* SiO$_2$ over Si$_3$N$_4$, Si atom (bonded to 3 N at 1.76 to 2.03 Å; 3.7 Å from the defect's centre; 5.4 Å into the amorphous Si3N4 from the interface) at an N vacancy (charge -3; 5.8 Å into the amorphous Si3N4 from the interface) in a stack: HSE06 ΔSCF (remark: atoms' shifts narrowly missed their lab check; one small model of the interface; atoms move off their sites; the frozen core made Si's shifts 12% too large in test molecules) Si 2p core-level shift with respect to the mean binding energy in the interior of a-Si$_3$N$_4$ without the defect -2.89 eV
* α-Al$_2$O$_3$, N at an interstitial site ($\mathrm{N_{i}}$), charge 0, spin 1/2, about C1 symmetry, nucleus: O with 4 Al at 1.81 to 2.04 Å, 3.3 Å from the atom with the most spin: r2SCAN on HSE06 geometries ¹⁷O quadrupole coupling constant 3.24 MHz, net spin within the atom's Voronoi cell 0.032 electrons
* polar orthorhombic (Pca21) ZrO2 with Sc on 6.25% of the cation sites and compensating vacancies on 1.56% of the O sites, (001) film at +2% biaxial strain, one quasi-random Zr30Sc2O63 cell, uniform polarization reversal with oxygen crossing the cation planes, through Pbcm: r2SCAN (remark: not checked against measurements) polarisation switching barrier 155.8 meV per formula unit, energy of the switched state referenced to the as-built state, dopants staying on the same sites 1.9 meV per formula unit, half the switched polarization along c 71.5 μC cm⁻²
* base-centered orthorhombic (BCO) TiNi, r²SCAN geometry, a < c < b setting: r2SCAN G/A (ballistic) across (001) 0.363 ×10¹⁵ S/m², G/A (ballistic) across (100) 0.392 ×10¹⁵ S/m², G/A (ballistic) across (010) 0.308 ×10¹⁵ S/m², G/A (ballistic) across (110) 0.386 ×10¹⁵ S/m², G/A (ballistic) across (101) 0.412 ×10¹⁵ S/m², G/A (ballistic) across (011) 0.353 ×10¹⁵ S/m²
* the gas-phase dissociative electron attachment e⁻ + ZrF(NH2) → Zr(NH2) + F⁻: CCSD(T)//ωB97X-D3(BJ) (remark: not checked against measurements; a ground state's spin is unsure) reaction threshold energy from thermochemistry at 0 K 3.20 eV
* clean Cu(111), one impact of a neutral 5 eV Cl atom, θ$_i$ = 0° from the normal, aim point 0.1 Å off the topmost Cu, impact parameter b = 0.10 Å (top Cu) and 1.36 Å (Cu, 2.1 Å deep), T$_{slab}$ = 0 K, depth = 0 at the topmost host atom, positive downward: r2SCAN molecular dynamics (remark: one trajectory, not a mean) distance of the incident particle from the nearest target atom 1.3 fs into the simulation 3.28 Å, distance of the incident particle from the nearest target atom 11.5 fs into the simulation 2.64 Å, distance of the incident particle from the nearest target atom 21.1 fs into the simulation 1.98 Å, distance of the incident particle from the nearest target atom 30.8 fs into the simulation 1.55 Å, distance of the incident particle from the nearest target atom 41.4 fs into the simulation 2.04 Å, distance of the incident particle from the nearest target atom 67.6 fs into the simulation 3.15 Å
* the transition state of the gas-phase reaction MoF6 + SiH(NH2)3 → MoHF5 + SiF(NH2)3, singlet path; second reactant: a molecular model of a hydride on nitride; surface modeled: silicon nitride: ωB97X-D3(BJ) absolute frequency of the imaginary mode 126 cm^-1, r_Mo–Si (extra reactant–reactant bond) 3.11 Å, MBO(Mo–Si) for the additional bond between reactants 1 and 2 0.23, total Hirshfeld charge of the reactant 1 fragment -0.22 e
* α-cristobalite SiO2(101) with 4.9 single silanols per nm², Cl atom (in BClHO; bonded to B) of the adsorbed product of the step O-BCl2* + H2O → O-BCl(OH)* + HCl (earlier: BCl3 binds at O-H and loses Cl as HCl), coverage 0.61 per nm²: r2SCAN+rVV10 (remark: the product may have lower forms) bonded Cl–B distance 1.78 Å, perpendicular height above the outermost heavy atom of the adsorbate-free substrate 1.5 Å